Calculated properties

Within r2SCAN+rVV10, BaCaMgTe3 (space group C2/m) is found to have a density of 4.71 g/cc and an atomisation energy per atom of 3.96 eV/atom.
Within r2SCAN, a (1 1 0)-oriented antiperovskite AlLa₃N surface is found to have a γ_surf of 1.0 J m-2.
orthorhombic PdS2 (space group Pbca) was studied in r2SCAN, where its bulk modulus equals 40 GPa.
Within r2SCAN, Ba2InTaO6 (space group Fm-3m) is found to have a mean atomic volume of 14 Å³ per atom.
Within HSE06, Sn₂Ca₂Li₂Te₅ (space group P-3m1, No. 164) is found to have a computed band gap of 1.7 eV.
Al₂TeO₆ (space group P4₂/mnm, No. 136) was studied in DD-RSH-CAM with spin-orbit coupling, where its computed energy by which the lowest direct gap exceeds the band gap with the DD-RSH-CAM functional equals 0.00 eV.
PaLi₂Cl₆ (space group P-31c, No. 163) was studied in HSE06, where its computed smallest valence-to-conduction band separation at the same k-point equals 3.39 eV and its computed SOC-corrected band gap equals 3.17 eV.
a (0 2 1)-oriented Cu₈ThY₃ surface (space group Pmm2, No. 25) was studied in r2SCAN, where its γ_surf equals 1.4 J m-2.